{"compound": "H-terminated Ge(100)-(2×1), one H per dimer atom", "system": "etch step (*Ge)GeF3 + F(g) → *Ge• + GeF4(g) (F• breaking the last Ge-Ge back bond; once the site has reacted with 2 HF), surface area of 1.28 nm² per cell", "method": "HSE06-D3(BJ)//r2SCAN+rVV10", "remark": "not checked against measurements", "ΔE (separated reactants → separated products) [eV]": -2.41}
{"compound": "dissociation of adsorbed Hf(N(CH3)2)(NH2) into adsorbed Hf(NH2) and adsorbed N(CH3)2 on Hf/N-terminated HfN(100)", "method": "optB88-vdW//rev-vdW-DF2", "remark": "this method puts whole depositions too far uphill", "reaction energy with each species adsorbed separately [eV]": 1.26}
{"compound": "elementary step HI_ad → H_ad + I_ad on the Ir(111) surface in the presence of 7.8 coadsorbed CO per nm²", "system": "in-plane cell area 1.03 nm²", "method": "RPBE//rev-vdW-DF2", "remark": "not checked against measurements; the layer rearranges into a higher form than its reference, and a lower one may exist; an adsorbed state may be short-lived", "reaction energy with each species adsorbed separately [eV]": -1.48}
{"compound": "bimolecular surface step from Al(N(CH3)2)2* + Ti(CH3)Cl3* to Al(N(CH3)2)2Cl* + Ti(CH3)Cl2* on Al3Ti(110) terminated by Al atoms", "method": "rev-vdW-DF2", "remark": "this method puts whole depositions too far uphill", "reaction energy with each species adsorbed separately [eV]": 0.07}
{"compound": "the reaction CoF2* → CoF* + F* on Co/Si-terminated CoSi2(110)", "method": "RPBE//rev-vdW-DF2", "remark": "this method puts whole depositions too far uphill", "reaction energy with each species adsorbed separately [eV]": -1.13}
{"compound": "otherwise adsorbate-free Ge(001)-(2×1)", "system": "reaction CH3* + H* → CH4(g) (recombinative desorption) at neighbouring atoms of two dimers in one row (Ge-CH3 and Sn-H), A = 2.56 nm² per surface cell", "method": "RPBE//r2SCAN+rVV10", "remark": "not checked against measurements", "energy change of reaction, final state = separated products [eV]": -0.34, "energy of reaction to the adsorbed products (desorption not included) [eV]": 0.00, "energy cost of desorbing the gaseous product from the surface [eV]": -0.33}
{"compound": "bond-breaking step HCOOH* → HCO* + OH* on Ru(0001) with a pre-adsorbed (Cp) layer of 1.3 nm⁻²", "system": "in-plane cell area 1.59 nm²", "method": "rev-vdW-DF2", "remark": "not checked against measurements; an adsorbed state may be short-lived", "reaction energy with each species adsorbed separately [eV]": -0.52}
{"compound": "reaction TaH3(NH3)Cp2* → TaH2(NH3)Cp2* + H* on N-terminated ε-TaN(10-11)", "method": "r2SCAN+rVV10//rev-vdW-DF2", "remark": "this method puts whole depositions too far uphill; an adsorbate's ring lies on the surface, and has nearly left its metal", "reaction energy with each species adsorbed separately [eV]": -1.50}
{"compound": "the reaction SiH2Cl2* → SiHCl2* + H* on Ni/Si-terminated NiSi(111) precovered with 1.9 (Cp) per nm²", "system": "1.54 nm² cell", "method": "optB88-vdW//rev-vdW-DF2", "remark": "not checked against measurements; an adsorbed state may be short-lived", "reaction energy with each species adsorbed separately [eV]": -1.38}
{"compound": "amorphous H12Si108 (a-Si:H, 10 at.% H)", "system": "reaction Si-H + NH3 → Si-NH2 + H2 of one molecule with one Si-H bond, one 1.51 Å Si–H bond chosen for a low-energy product, attacked Si bonded to 1 H and 3 Si, leaving H bonded to 1 Si", "method": "r2SCAN+rVV10", "remark": "this method missed its lab check on reaction energies; a learned potential made the glass; some cells of the glass have a lower form", "reaction energy ΔE (from the isolated molecule and bare glass, byproduct released as gas, negative if favorable) [eV]": -0.52}
{"compound": "uncovered Pt(111) surface", "system": "reaction TiCl3* → TiCl2* + Cl* (further dissociation; following TiCl4 → TiCl3* + Cl*; the grafted Ti is bonded to three Pt of the surface), A = 1.07 nm² per surface cell", "method": "r2SCAN+rVV10", "remark": "not checked against measurements; its electronic state is in doubt", "reaction energy (negative = exothermic) [eV]": 0.36, "ΔEr to the product at the lowest-energy site found [eV]": 0.25}
{"compound": "the reaction SiI3N(CH3)2* → SiI2N(CH3)2* + I* on Si-terminated Mo5Si3(110)", "method": "r2SCAN+rVV10//rev-vdW-DF2", "remark": "not checked against measurements", "reaction energy with each species adsorbed separately [eV]": -1.94}